Task: estimate the PBE result for AlGaInSb₃ (Imm2) (ε_biax = +2% in the (100) plane, all other strains zero).
Answer: energy difference ΔE with respect to the unstrained lattice 7.600 meV per atom and average in-plane stress (tensile positive) 1.877 GPa

Task: estimate the PBEsol result for wurtzite AlAs (biaxial ε∥ = -3%, (0001) plane).
Answer: energy difference ΔE with respect to the unstrained lattice 21.98 meV per atom and average in-plane stress (tensile positive) -5.266 GPa

Q: What does PET-OMAD-S (machine-learned potential) give for In2Si2O7 (C2/m) (+0.75% biaxial strain in the (100) plane)?
A: The energy difference ΔE with respect to the unstrained lattice is 0.938 meV per atom and the average in-plane stress (tensile positive) is 1.644 GPa.

Task: estimate the PBE result for In₆IrSi₂O₈ (Fm3̄m) (biaxial ε∥ = -2.4%, (001) plane).
Answer: energy difference ΔE with respect to the unstrained lattice 6.770 meV per atom and average in-plane stress (tensile positive) -2.747 GPa

Task: estimate the r2SCAN result for GaS (R3̄m) (-3% [11̄00] uniaxial strain) (remark: doubtful: it includes the strain energy of another functional's geometry).
Answer: energy difference ΔE with respect to the unstrained lattice 6.865 meV per atom

Q: What does MEAM (force field) give for MnFe4Co3 (Cmm2) (+0.75% biaxial strain in the (001) plane)?
A: The energy difference ΔE with respect to the unstrained lattice is 1.310 meV per atom and the average in-plane stress (tensile positive) is 2.391 GPa.

Q: What does PBE+D3(BJ) give for W₄SeTe₇ (Pm) (biaxial ε∥ = -3%, (001) plane) (remark: doubtful)?
A: The energy difference ΔE with respect to the unstrained lattice is 23.54 meV per atom.

Task: estimate the LDA result for MoW₃S₂Se₆ (Pm) (+3% [010] uniaxial strain, lateral dimensions fixed).
Answer: energy difference ΔE with respect to the unstrained lattice 10.61 meV per atom and σ (uniaxial, tension positive) 5.631 GPa

Task: estimate the PET-OMat-S (machine-learned potential) result for BeLiAs (P4/nmm) (+2% [100] uniaxial strain).
Answer: energy difference ΔE with respect to the unstrained lattice 2.546 meV per atom and σ (uniaxial, tension positive) 2.701 GPa

Task: estimate the r²SCAN+D3(BJ) result for bismuthinite (Bi₂S₃) (Pnma) (biaxial ε∥ = +2.4%, (001) plane).
Answer: energy difference ΔE with respect to the unstrained lattice 6.044 meV per atom and average in-plane stress (tensile positive) 1.588 GPa

Task: estimate the LDA result for AgLi₂Sb (Cmcm) (biaxial ε∥ = +2.4%, (001) plane).
Answer: energy difference ΔE with respect to the unstrained lattice 4.771 meV per atom and average in-plane stress (tensile positive) 1.606 GPa

Q: What does PET-OMat-S+D3(BJ) (machine-learned potential) give for Ga₈TeSe₇ (P3m1) (+1% [112̄0] uniaxial strain)?
A: The energy difference ΔE with respect to the unstrained lattice is 0.580 meV per atom and the σ (uniaxial, tension positive) is 0.755 GPa.

Q: What does PBEsol+D3(BJ) give for AlGaN₂ (P3m1) (ε_biax = +2% in the (0001) plane, all other strains zero) (remark: doubtful: it includes the strain energy of another functional's geometry)?
A: The energy difference ΔE with respect to the unstrained lattice is -5.714 meV per atom.

Q: What does PET-OMat-S (machine-learned potential) give for Cd₃Mg₃SeTe₅ (P3m1) (sheared by +1.5% between the [112̄0] and [11̄00] axes)?
A: The energy difference ΔE with respect to the unstrained lattice is 0.304 meV per atom and the τ_shear is 0.189 GPa.

Task: estimate the PET-MAD-S 1.6 (machine-learned potential) result for AlSb (F-43m) (+1.6% uniaxial strain along [110]).
Answer: energy difference ΔE with respect to the unstrained lattice 1.689 meV per atom and σ (uniaxial, tension positive) 1.148 GPa

Q: What does PBEsol give for CaBe2Ge2-type Ir₂LaSi₂ (+2% [001] uniaxial strain)?
A: The energy difference ΔE with respect to the unstrained lattice is 3.602 meV per atom and the σ (uniaxial, tension positive) is 3.508 GPa.

Task: estimate the PBEsol result for T2-Al₂MgC₂ (biaxial ε∥ = -1.6%, (112̄0) plane).
Answer: energy difference ΔE with respect to the unstrained lattice 5.887 meV per atom and average in-plane stress (tensile positive) -5.102 GPa

Task: estimate the GFN1-xTB (tight binding) result for zinc-blende InAs (F-43m) (-3% biaxial strain in the (001) plane, other dimensions held).
Answer: energy difference ΔE with respect to the unstrained lattice 18.95 meV per atom and average in-plane stress (tensile positive) -3.875 GPa

Task: estimate the MACE-MPA-0 (machine-learned potential) result for Pt3IrSi4 (Pm) (-1.5% biaxial strain in the (001) plane).
Answer: energy difference ΔE with respect to the unstrained lattice 6.526 meV per atom and average in-plane stress (tensile positive) -4.737 GPa

Q: What does PBEsol give for hexagonal close-packed La (+2.4% [112̄0] uniaxial strain) (remark: doubtful)?
A: The energy difference ΔE with respect to the unstrained lattice is 1.850 meV per atom.

Task: estimate the PET-MAD-S 1.6 (machine-learned potential) result for Al₃Cu₃MoNb (Pm) (sheared by +4.5% between the [100] and [010] axes).
Answer: energy difference ΔE with respect to the unstrained lattice 10.60 meV per atom and τ_shear 5.380 GPa

Task: estimate the PBE result for SnSb (Pmna) (ε_biax = -3% in the (001) plane, all other strains zero) (remark: doubtful).
Answer: energy difference ΔE with respect to the unstrained lattice 19.39 meV per atom

Task: estimate the SevenNet-0 (machine-learned potential) result for FeB-type TiSi (Pnma) (-2.4% uniaxial strain along [010]).
Answer: energy difference ΔE with respect to the unstrained lattice 2.665 meV per atom and σ (uniaxial, tension positive) -2.288 GPa

Task: estimate the PBEsol result for chalcopyrite GaCuSe₂ (-0.5% [110] uniaxial strain).
Answer: energy difference ΔE with respect to the unstrained lattice 0.143 meV per atom and σ (uniaxial, tension positive) -0.431 GPa

Q: What does MACE-MPA-0 (machine-learned potential) give for Ni₃Co₃Fe₂ (P4̄m2) (biaxial ε∥ = +2.25%, (001) plane)?
A: The energy difference ΔE with respect to the unstrained lattice is 6.137 meV per atom and the average in-plane stress (tensile positive) is 3.773 GPa.

Task: estimate the EAM (force field) result for Al₂CuAg (P4mm) (-3% [100] uniaxial strain).
Answer: energy difference ΔE with respect to the unstrained lattice 4.792 meV per atom and σ (uniaxial, tension positive) -3.404 GPa

Q: What does PET-OMat-S (machine-learned potential) give for ZnNa₂Br₄ (Pnma) (biaxial ε∥ = -2.25%, (001) plane)?
A: The energy difference ΔE with respect to the unstrained lattice is 2.195 meV per atom and the average in-plane stress (tensile positive) is -0.514 GPa.

Task: estimate the PET-OMAD-S+D3(BJ) (machine-learned potential) result for wurtzite InSb (biaxial ε∥ = +2.4%, (112̄0) plane).
Answer: energy difference ΔE with respect to the unstrained lattice 9.022 meV per atom and average in-plane stress (tensile positive) 1.860 GPa

Q: What does PBE give for NbHfPb₂O₆ (P4/mmm) (-1% [001] uniaxial strain) (remark: doubtful: it includes the strain energy of another functional's geometry)?
A: The energy difference ΔE with respect to the unstrained lattice is 4.066 meV per atom.

Q: What does PBE give for Ga₃PAs₂ (P3m1) (biaxial ε∥ = +0.5%, (0001) plane)?
A: The energy difference ΔE with respect to the unstrained lattice is 0.549 meV per atom and the average in-plane stress (tensile positive) is 0.765 GPa.

Q: What does PET-OMat-S (machine-learned potential) give for sigma-Ni₂P₂O₇ (biaxial ε∥ = -1%, (001) plane) (remark: not the ground state)?
A: The energy difference ΔE with respect to the unstrained lattice is 1.271 meV per atom and the average in-plane stress (tensile positive) is -1.937 GPa.

Q: What does optB88-vdW give for 2H-WSe₂ (biaxial ε∥ = -1.2%, (0001) plane)?
A: The energy difference ΔE with respect to the unstrained lattice is 4.249 meV per atom and the average in-plane stress (tensile positive) is -2.683 GPa.